DFT results

AgGaGe₂P₄ [I-42m], (213) surface plane
functional: DFT-r2SCAN
E_surf: 0.7 J/m²

MoSe2 [P-6m2], (0001) surface
functional: r2SCAN+rVV10
E_surf: 0.2 J/m²

GaInK₂Sn₄ [Cc], (112) surface plane
functional: r2SCAN+rVV10
remark: may be polar
E_surf: 0.6 J/m²

I₆LiTa [R-3], (02-21) surface plane
functional: r2SCAN+rVV10
E_surf: 0.2 J/m²

BeGaAsTe [R3m], (01-15) surface
functional: r2SCAN+rVV10
remark: may be polar
E_surf: 0.9 J/m²

β-aluminium fluoride, (010) surface plane
functional: DFT-r2SCAN
E_surf: 0.9 J/m²

sodium tin bromide [R3c], (01-12) surface plane, alternative termination
functional: r2SCAN+rVV10
E_surf: 0.2 J/m²

NbCoPb [F-43m], (331) surface, no spin
functional: DFT-r2SCAN
remark: may be polar
E_surf: 2.1 J/m²

Bi₄ClI₃O₄ [Amm2], (001) surface plane
functional: r2SCAN+rVV10
E_surf: 0.1 J/m²

chalcopyrite-type zinc germanium phosphide, (101) surface plane
functional: DFT-r2SCAN
E_surf: 0.9 J/m²

Cu₄GdMn [Cmmm], (131) surface plane
functional: DFT-r2SCAN
E_surf: 1.5 J/m²

Mg2SbN [P2/m], (10-1) surface
functional: DFT-r2SCAN
E_surf: 0.4 J/m²

Bi₈F₆Si [C2/c], (100) surface plane
functional: DFT-r2SCAN
E_surf: 0.2 J/m²

As₃Ga₄Sb [P-43m], (331) surface plane
functional: r2SCAN+rVV10
E_surf: 0.9 J/m²

FeB-type manganese monoboride [Pnma], (210) surface plane
functional: DFT-r2SCAN
E_surf: 2.5 J/m²

Hf3ZrNb2Al2 [Pmmm], (010) surface
functional: DFT-r2SCAN
E_surf: 1.9 J/m²

WMo2Tc3Al [P4/nmm], (107) surface
functional: DFT-r2SCAN
E_surf: 2.9 J/m²

pyrite-type MnSe2 [Pa-3], (110) surface
functional: DFT-r2SCAN
remark: perhaps lowered by a distortion
E_surf: 0.6 J/m²

Cd₂NiO₄ [P4₁22], (001) surface plane, spin polarisation off
functional: r2SCAN+U
remark: may be polar
E_surf: 1.2 J/m²

BF₆P [P1], (010) surface plane
functional: r2SCAN+rVV10
E_surf: 0.1 J/m²

Be₃Ge₃O₁₃Zn₄ [P-43n], (110) surface plane
functional: DFT-r2SCAN
E_surf: 1.0 J/m²

BiTe₄Y₂ [Imma], (101) surface plane
functional: r2SCAN+rVV10
E_surf: 0.5 J/m²

BaO₁₃Ti₄Zr₂ [C2/m], (110) surface plane
functional: DFT-r2SCAN
remark: perhaps lowered by a distortion
E_surf: 0.4 J/m²

Ce₃La₉N₁₃ [R3], (31-42) surface plane
functional: DFT-r2SCAN
E_surf: 0.7 J/m²

I₆Te₇Tl₂W₃ [P31m], (10-12) surface plane
functional: r2SCAN+rVV10
remark: may be polar
E_surf: 0.1 J/m²

B₃F₄H₁₂P₃ [P1], (2-11) surface plane
functional: r2SCAN+rVV10
E_surf: 0.2 J/m²

HfNb₃Ti₂ [C2/m], (311) surface plane
functional: DFT-PBEsol
E_surf: 2.1 J/m²

RbTiF5 [Imma], (110) surface
functional: DFT-r2SCAN
E_surf: 0.2 J/m²

ReB3 [P-6m2], (20-21) surface
functional: DFT-r2SCAN
E_surf: 3.0 J/m²

S₃Si₂Te [P2₁/c], (110) surface plane
functional: r2SCAN+rVV10
E_surf: 0.6 J/m²

As₂Be₈P₄Yb [Immm], (001) surface plane
functional: DFT-r2SCAN
E_surf: 0.7 J/m²

InNi₃Sb₂Y₃ [Imm2], (110) surface plane, spin polarisation off
functional: DFT-r2SCAN
E_surf: 1.3 J/m²